First-principles data

crystal & space group & case & theory & remark & ¹⁷O principal hyperfine coupling constant (smallest in magnitude) [MHz] & principal component of A(¹⁷O) with the second-largest magnitude [MHz] & largest-magnitude principal value of the ¹⁷O hyperfine tensor [MHz] & core-polarization contribution to the ¹⁷O isotropic hyperfine coupling constant [MHz] \\
\hline
baddeleyite (zirconia) & - & scandium–titanium complex (Sc$_\text{Zr}$–Ti$_\text{Zr}$), charge 0, spin 1/2, about C1 symmetry, nucleus: O with 3 Zr at 2.06 to 2.23 Å, 2.59 Å from the atom with the most spin & hybrid DFT (HSE06) & a lower, rearranged state exists & -2.27 & -2.86 & -49.0 & 13.2 \\
HfO2 & Pca21 & Si on Hf's site next to Ta on Hf's site, charge -2, spin 1/2, about C1 symmetry, nucleus: O with 1 Ta at 1.99 Å and 2 Hf at 2.05 to 2.15 Å, 1.99 Å from the atom with the most spin & hybrid DFT (HSE06) & the electron may be partly the host's own & -2.53 & 4.45 & 7.07 & 0.16 \\